DFT results

At the HSE06 (partly with r2SCAN force constants) + T-matrix and Boltzmann transport level, copper replacing carbon (Cu_C) in 4H-CSi (1×10²⁰ cm⁻³ neutral defects on carbon k sites in 4H, 3 unpaired spins each, averaged over crystal directions) (remark: the same calculation in r2SCAN missed its lab check; leaves out scattering by the defect's spin or reorientation; from a small supercell, whose images affect the defect strongly) shows a LTC at 300 K with the defect modelled solely by its mass difference ΔM of 231 W/(m·K) and a lattice thermal conductivity at 300 K with defect scattering from force-constant changes only of 234 W/(m·K).
According to PBEsol (partly with r2SCAN force constants) + T-matrix and Boltzmann transport, an arsenic interstitial (As_i) in sapphire (Al2O3) (defects of charge +3, no scattering by free electrons or holes, mean over crystal directions) (remark: the same calculation in r2SCAN missed its lab check on dopants that give free carriers; the defect's scattering is probably a little low) has a phonon thermal conductivity at 300 K and a defect density of 1 × 10¹⁷ cm⁻³ of 36.4 W/(m·K), a phonon thermal conductivity at 300 K and a defect density of 1 × 10¹⁸ cm⁻³ of 36.2 W/(m·K), a κ_lat(300 K) at a defect concentration of 1×10¹⁹ cm⁻³ of 34.0 W/(m·K), a phonon thermal conductivity at 300 K and a defect density of 1 × 10²⁰ cm⁻³ of 23.9 W/(m·K) and a lattice thermal conductivity (LTC) with 1 × 10^21 defects/cm^3 at T = 300 K of 11.5 W/(m·K).
According to HSE06 (partly with r2SCAN force constants) + T-matrix and Boltzmann transport, interstitial C in diamond cubic Si (Fd-3m) (charge +1, 1 unpaired electron, no free-carrier scattering, 1e20 defects/cm³) (remark: the same calculation in r2SCAN missed its lab check on dopants that give free carriers; leaves out scattering by the defect's spin or reorientation; from a small supercell, whose images affect the defect strongly) has a lattice thermal conductivity at 300 K with a boundary scattering length of 20 nm of 13.7 W/(m·K), a lattice thermal conductivity at 300 K with a boundary scattering length of 100 nm of 26.2 W/(m·K) and a lattice thermal conductivity at 300 K with a boundary scattering length of 1000 nm of 40.0 W/(m·K).
According to r2SCAN + T-matrix and Boltzmann transport, As on Ga's site in beta-Ga2O3 (C2/m) (octahedral Ga site, neutral, averaged over directions) (remark: this method missed its lab check) has a phonon thermal conductivity at 300 K and a defect density of 1 × 10¹⁷ cm⁻³ of 18.7 W/(m·K), a phonon thermal conductivity at 300 K and a defect density of 1 × 10¹⁸ cm⁻³ of 18.7 W/(m·K), a κ_lat(300 K) at a defect concentration of 1×10¹⁹ cm⁻³ of 18.5 W/(m·K), a phonon thermal conductivity at 300 K and a defect density of 1 × 10²⁰ cm⁻³ of 16.6 W/(m·K) and a lattice thermal conductivity (LTC) with 1 × 10^21 defects/cm^3 at T = 300 K of 10.9 W/(m·K).
At the r2SCAN + T-matrix and Boltzmann transport level, Mg on Al's site in wurtzite AlN (P63mc) (charge -1, no free-carrier scattering, 1e20 defects/cm³, averaged over directions) (remark: this method missed its lab check on dopants that give free carriers; the defect's scattering is probably a little low) shows a lattice thermal conductivity at 300 K with a boundary scattering length of 20 nm of 33.9 W/(m·K), a lattice thermal conductivity at 300 K with a boundary scattering length of 100 nm of 86.4 W/(m·K) and a lattice thermal conductivity at 300 K with a boundary scattering length of 1000 nm of 178 W/(m·K).
According to r2SCAN + T-matrix and Boltzmann transport, La on In's site in ZnInGaO4 (R3m) (ordered model, neutral, 1e20 defects/cm³, averaged over directions) (remark: this method missed its lab check; the real, disordered material conducts heat much less well) has a lattice thermal conductivity at 300 K with a boundary scattering length of 20 nm of 5.35 W/(m·K), a lattice thermal conductivity at 300 K with a boundary scattering length of 100 nm of 9.26 W/(m·K) and a lattice thermal conductivity at 300 K with a boundary scattering length of 1000 nm of 15.4 W/(m·K).
According to PBEsol (partly with r2SCAN force constants) + T-matrix and Boltzmann transport, In on Si's site in β-Si3N4 (P63/m) (charge -3, In relaxed off the site, like an interstitial beside a vacancy, no free-carrier scattering, 1e20 defects/cm³) (remark: the same calculation in r2SCAN missed its lab check on dopants that give free carriers; the defect's scattering is probably a little low; this method makes the pure crystal's conductivity far too high) has a lattice thermal conductivity perpendicular to the c axis at 300 K of 41.0 W/(m·K) and a c-axis lattice thermal conductivity κL at 300 K of 67.1 W/(m·K).